Simulation summary

Ga in place of Al at the 180° domain wall on (21-30) in wurtzite AlN (an IDB* with a kink every 2½ cells, whose step moves those kinks, charge 0, one defect per 123 Å² of wall) was studied in LDA on r²SCAN+rVV10 geometries (remark: not checked against measurements), where its defect–wall interaction energy, with attraction counted as positive equals 0.001 eV and its magnitude of the energy change of the defect from one domain to the other equals 0.000 eV. Within LDA on r²SCAN+rVV10 geometries, an interstitial proton attached to O at the 180° domain wall lying in the (100) plane of the polar o-phase (Pca2₁) of ZrO$_2$ (with the tetragonal pattern kept and the polar layers in register, charge +1, defect at (0.25, 0.75, 0.25) of the non-polar parent's cell, 3-fold O site, one defect per 51 Å² of wall) (remark: not checked against measurements; the fixed cell favours places midway through a step; uncorrected for its images' field, which can attract the wall) is found to have a defect–wall interaction energy, with attraction counted as positive of 0.004 eV. a 180° domain wall on (10$\bar{1}$0) in wurtzite-type AlN containing a N vacancy (the zigzag inversion boundary IDB*, charge +1, one defect per 185 Å² of wall) was studied in r²SCAN+rVV10 (remark: not checked against measurements; uncorrected for its images' field, which can attract the wall), where its defect–wall interaction energy, with attraction counted as positive equals 0.229 eV and its magnitude of the energy change of the defect from one domain to the other equals 0.000 eV. Within LDA on r²SCAN+rVV10 geometries, Al on the Hf sublattice paired with a missing O atom at the 180° ferroelectric domain wall on (010) in polar orthorhombic (Pca2₁) HfO$_2$ (with the tetragonal pattern reversed and the polar layers in register, which is locally Pbca, charge +1, defect at (0, 0, 0) and (-0.25, -0.25, 0.25) of the non-polar parent's cell, 3-fold O site, one defect per 53 Å² of wall) (remark: not checked against measurements; the wall slides freely from some places; uncorrected for its images' field, which can attract the wall) is found to have a defect–wall interaction energy, with attraction counted as positive of 0.062 eV.